| formula | space group | system | functional | result |
|---|---|---|---|---|
| Mg3Zn3S5Se | P3m1, no. 156 | neutral vacant S site (site 3 of 5), 36-atom host supercell, chemical potentials taken from the elemental phases | DFT-r2SCAN | defect formation enthalpy ΔH_f 4.71 eV |
| SnHfO4 (tin hafnium oxide) | Cmmm, no. 65 | (100) surface plane, 13.5 Å thick film | DFT (LDA) | calculated E_g 1.45 eV |